Computed values

Within HSE06@PBE, cubic zinc selenide (-1.5% biaxial strain in the (001) plane) is found to have a calculated E_gap of 2.4 eV. In experiments on unstrained ZnSe (F-43m), the band gap is 2.7 eV (bulk).